Computed values

Q: What does DFT-HSE06 give for Se on Zn's site in zinc-blende ZnSe (F-43m) (net spin 0 μB at charge +2 and 1 μB at charge +1)?
A: The generalised configuration coordinate offset ΔQ between the +2 and +1 charge states is 5.30 amu^½ Å and the max. atomic displacement, +2/+1 is 0.51 Å.

Q: What does DFT-HSE06 give for the vacancy-B pair (V_Si–B_C) in 4H-SiC (on the hexagonal site of Si and the quasi-cubic site of C, net spin 1 μB at charge 0 and 2 μB at charge -1, in a metastable form at charge 0) (remark: the same atoms are lower as another defect; may be a broken-symmetry spin state)?
A: The generalised configuration coordinate offset ΔQ between the 0 and -1 charge states is 0.90 amu^½ Å and the max. atomic displacement, 0/-1 is 0.17 Å.

Q: What does DFT-HSE06 give for the Pt-Al pair (Pt_Si–Al_Si) in diamond cubic Si (Fd-3m) (net spin 0 μB at charge +1 and 1 μB at charge 0)?
A: The generalised configuration coordinate offset ΔQ between the +1 and 0 charge states is 2.71 amu^½ Å and the max. atomic displacement, +1/0 is 0.15 Å.

Task: estimate the HISS result for an interstitial Ni atom in α-Al2O3 (R-3c) (net spin 0 μB at charge 0 and 1 μB at charge -1) (remark: one charge is never the lowest (negative U)).
Answer: generalised configuration coordinate offset ΔQ between the 0 and -1 charge states 4.12 amu^½ Å and max. atomic displacement, 0/-1 0.55 Å

Task: estimate the DFT-HSE06 result for F on O's site in HfZrO4 (Pc) (on the O site with 1 Hf + 2 Zr neighbours at a mean 2.11 Å, net spin 0 μB at charge +1 and 1 μB at charge 0, in a metastable form at charge +1).
Answer: generalised configuration coordinate offset ΔQ between the +1 and 0 charge states 1.95 amu^½ Å and max. atomic displacement, +1/0 0.19 Å

Q: What does HISS give for the vacancy-Ge pair (V_N–Ge_Al) in wurtzite AlN (P6_3mc) (net spin 1 μB at charge -1 and 0 μB at charge -2, in a metastable form at charge -1) (remark: one charge is never the lowest (negative U))?
A: The generalised configuration coordinate offset ΔQ between the -1 and -2 charge states is 3.21 amu^½ Å and the max. atomic displacement, -1/-2 is 0.30 Å.

Q: What does DFT-r2SCAN give for Pt incorporated on the Zn sublattice in wurtzite ZnO (P6_3mc) (net spin 0 μB at charge 0 and 1 μB at charge -1, in a metastable form at charge 0) (remark: one charge would lose its carrier to a band)?
A: The generalised configuration coordinate offset ΔQ between the 0 and -1 charge states is 3.18 amu^½ Å and the max. atomic displacement, 0/-1 is 0.21 Å.

Q: What does DD-r2SCAN give for P on N's site next to interstitial H in wurtzite GaN (P63mc) (net spin 1 μB at charge 0 and 0 μB at charge -1, in a metastable form at charge 0) (remark: one charge is never the lowest (negative U))?
A: The generalised configuration coordinate offset ΔQ between the 0 and -1 charge states is 1.90 amu^½ Å and the max. atomic displacement, 0/-1 is 0.21 Å.

Task: estimate the DFT-HSE06 result for a Ga vacancy near the interface of pseudomorphic Al0.5Ga0.5N on GaN(0001) (4.2 Å into the GaN from interface 2, the N face, (000-1), of GaN against Al0.5Ga0.5N, at a site bonded to 4 N) (remark: one site in one model; the defect moves or rebonds away from this site; this method missed its lab check; includes rebonding).
Answer: mass-weighted structural difference between the equilibrium geometries in charge states +3 and 0 11.9 amu^½ Å

Q: What does DFT-HSE06 give for C incorporated on the O sublattice in polar orthorhombic HfO2 (Pca2_1) (on the O site with 4 Hf neighbours at a mean 2.18 Å, net spin 1 μB at charge +5 and 0 μB at charge +4) (remark: it has rearranged away from the named sites; one charge is never the lowest (negative U); an unsure charge correction; a lower structure may be missing)?
A: The generalised configuration coordinate offset ΔQ between the +5 and +4 charge states is 2.54 amu^½ Å and the max. atomic displacement, +5/+4 is 0.21 Å.

Task: estimate the DFT-r2SCAN result for Ir incorporated on the Ga sublattice in zinc-blende GaAs (F-43m) (net spin 2 μB at charge 0 and 3 μB at charge -1) (remark: the spin is unsure).
Answer: generalised configuration coordinate offset ΔQ between the 0 and -1 charge states 2.18 amu^½ Å and max. atomic displacement, 0/-1 0.08 Å

Task: estimate the HISS result for Ag incorporated on the Zr sublattice in monoclinic ZrO2 (P2_1/c) (net spin 1 μB at charge +2 and 0 μB at charge +1, in a metastable form at charge +1) (remark: the same atoms are lower as another defect).
Answer: generalised configuration coordinate offset ΔQ between the +2 and +1 charge states 2.53 amu^½ Å and max. atomic displacement, +2/+1 0.14 Å

Task: estimate the DFT-HSE06 result for an O vacancy near the interface of SiO2 on Si(001) (model 3) (5.6 Å into the amorphous SiO2 from interface 1, at a site bonded to 2 Si) (remark: one site in one model; one charge is only metastable; includes a wider rearrangement of the stack; not converged with the cell's size; this method missed its lab check; includes rebonding).
Answer: mass-weighted structural difference between the equilibrium geometries in charge states +2 and 0 29.2 amu^½ Å

Task: estimate the DFT-r2SCAN result for a vacancy of Si next to interstitial H in β-Si3N4 (P63/m) (net spin 1 μB at charge -2 and 0 μB at charge -3) (remark: one charge is never the lowest (negative U)).
Answer: generalised configuration coordinate offset ΔQ between the -2 and -3 charge states 1.05 amu^½ Å and max. atomic displacement, -2/-3 0.12 Å

Task: estimate the DD-r2SCAN result for a substitutional Cl impurity in C (Fd-3m) (net spin 1 μB at charge +2 and 2 μB at charge +1) (remark: the spin is unsure).
Answer: generalised configuration coordinate offset ΔQ between the +2 and +1 charge states 1.07 amu^½ Å and max. atomic displacement, +2/+1 0.18 Å

Task: estimate the DD-r2SCAN result for Pd incorporated on the Ti sublattice in rutile TiO2 (P4_2/mnm) (net spin 1 μB at charge -1 and 2 μB at charge -2) (remark: depends on the cell's size).
Answer: generalised configuration coordinate offset ΔQ between the -1 and -2 charge states 1.91 amu^½ Å and max. atomic displacement, -1/-2 0.14 Å

Task: estimate the HISS result for the vacancy-As pair (V_Ge–As_Ge) in diamond-cubic Ge (net spin 1 μB at charge 0 and 0 μB at charge -1) (remark: the spin is unsure).
Answer: generalised configuration coordinate offset ΔQ between the 0 and -1 charge states 3.45 amu^½ Å and max. atomic displacement, 0/-1 0.31 Å

Q: What does DFT-HSE06 give for the H-Fe pair (H_i–Fe_Ga) in β-Ga2O3 (C2/m) (on the Ga site with 6 O neighbours at a mean 2.00 Å, net spin 5 μB at charge +1 and 4 μB at charge 0, in a metastable form at charge +1)?
A: The generalised configuration coordinate offset ΔQ between the +1 and 0 charge states is 1.84 amu^½ Å and the max. atomic displacement, +1/0 is 0.45 Å.

Q: What does DFT-r2SCAN give for Cr incorporated on the Al sublattice in rhombohedral LaAlO3 (net spin 1 μB at charge +2 and 2 μB at charge +1)?
A: The generalised configuration coordinate offset ΔQ between the +2 and +1 charge states is 1.46 amu^½ Å and the max. atomic displacement, +2/+1 is 0.07 Å.

Task: estimate the DFT-HSE06 result for V_As near the HfO2/GaAs(110) interface (5.0 Å into the GaAs from interface 1, the upper (110) face of GaAs against HfO2, at a site bonded to 4 Ga) (remark: one site in one model; this method missed its lab check; includes rebonding).
Answer: mass-weighted structural difference between the equilibrium geometries in charge states +1 and -1 15.3 amu^½ Å

Task: estimate the HISS result for a vacancy on the O sublattice in quartz-type GeO2 (net spin 1 μB at charge +1 and 0 μB at charge 0, in a metastable form at charge +1) (remark: one charge is never the lowest (negative U)).
Answer: generalised configuration coordinate offset ΔQ between the +1 and 0 charge states 4.56 amu^½ Å and max. atomic displacement, +1/0 0.34 Å

Task: estimate the DFT-HSE06 result for Nb incorporated on the Ga sublattice in cubic GaP (net spin 2 μB at charge 0 and 1 μB at charge -1) (remark: the spin is unsure).
Answer: generalised configuration coordinate offset ΔQ between the 0 and -1 charge states 0.97 amu^½ Å and max. atomic displacement, 0/-1 0.04 Å

Q: What does DD-r2SCAN give for Zr on Si's site next to interstitial O in α-quartz SiO2 (P3221) (net spin 1 μB at charge -1 and 0 μB at charge -2, in a metastable form at charge -2)?
A: The generalised configuration coordinate offset ΔQ between the -1 and -2 charge states is 12.38 amu^½ Å and the max. atomic displacement, -1/-2 is 2.13 Å.

Q: What does DFT-HSE06 give for an O vacancy near an interface of the Hf0.5Zr0.5O2/SiO2/Si(001) stack (0.9 Å into the amorphous SiO2 from interface 2, the first interface of SiO2 with Hf0.5Zr0.5O2, at a site bonded to 1 Si + 1 Zr) (remark: one site in one model; one charge is only metastable; includes a wider rearrangement of the stack; this method missed its lab check; includes rebonding)?
A: The mass-weighted structural difference between the equilibrium geometries in charge states +2 and +1 is 19.6 amu^½ Å.

Q: What does DFT-HSE06 give for a vacancy of O in MgO (Fm-3m) (net spin 1 μB at charge +1 and 0 μB at charge 0)?
A: The generalised configuration coordinate offset ΔQ between the +1 and 0 charge states is 1.32 amu^½ Å and the max. atomic displacement, +1/0 is 0.09 Å.

Task: estimate the DFT-HSE06 result for Al_Si near the interface of the Si3N4-capped polar faces of Al0.25Ga0.75N (1.7 Å into the amorphous Si3N4 from interface 1, the metal face, (0001), of Al0.25Ga0.75N against Si3N4, at a site bonded to 4 N) (remark: one site in one model; one charge is only metastable; the glass itself may hold the carrier; involves a charge at which the stack's own anions bond to each other; this method missed its lab check; includes rebonding).
Answer: mass-weighted structural difference between the equilibrium geometries in charge states +1 and 0 6.2 amu^½ Å

Q: What does DD-r2SCAN give for Zr incorporated on the Cd sublattice in cubic CdTe (net spin 0 μB at charge +2 and 1 μB at charge +1)?
A: The generalised configuration coordinate offset ΔQ between the +2 and +1 charge states is 3.05 amu^½ Å and the max. atomic displacement, +2/+1 is 0.07 Å.

Q: What does DFT-HSE06 give for interstitial oxygen near the interface between amorphous HfO2 and the underlying amorphous In2O3 (1.4 Å into the amorphous In2O3 from interface 1, bonded to 2 In + 1 O at charge +2, bonded to 4 In at charge -2) (remark: one site in one model; the glass itself may hold the carrier; not converged with the cell's size; this method missed its lab check; includes rebonding)?
A: The mass-weighted structural difference between the equilibrium geometries in charge states 0 and -2 is 21.8 amu^½ Å.

Task: estimate the DD-r2SCAN result for Co on La's site in hexagonal La2O3 (P-3m1) (net spin 3 μB at charge -1 and 2 μB at charge -2, in a metastable form at charge -2) (remark: it has rearranged away from the named sites).
Answer: generalised configuration coordinate offset ΔQ between the -1 and -2 charge states 6.99 amu^½ Å and max. atomic displacement, -1/-2 0.79 Å

Task: estimate the DFT-HSE06 result for V_O near the a-ZrO2/a-SiO2 interface (2.0 Å into the amorphous ZrO2 from interface 2, at a site bonded to 3 Zr) (remark: one site in one model; the glass itself may hold the carrier; a lower structure may be missing; this method missed its lab check; includes rebonding).
Answer: mass-weighted structural difference between the equilibrium geometries in charge states +2 and 0 10.3 amu^½ Å

Task: estimate the DD-r2SCAN result for a vacancy on the Sr sublattice in tetragonal SrTiO3 (I4/mcm) (net spin 1 μB at charge -1 and 0 μB at charge -2) (remark: one charge is never the lowest (negative U); depends on the cell's size; may include a distortion of the host itself).
Answer: generalised configuration coordinate offset ΔQ between the -1 and -2 charge states 4.58 amu^½ Å and max. atomic displacement, -1/-2 0.26 Å

Task: estimate the DFT-HSE06 result for near-interface H interstitial in Al2O3/Ge(001) (0.3 Å into the Ge from interface 2, the lower (001) face of Ge against Al2O3, bonded to 1 O at charge +1, bonded to 1 O at charge -1) (remark: one site in one model; one charge is only metastable; its rebonding leaves an atom further out short of a bond; this method missed its lab check; includes rebonding).
Answer: mass-weighted structural difference between the equilibrium geometries in charge states +1 and 0 7.9 amu^½ Å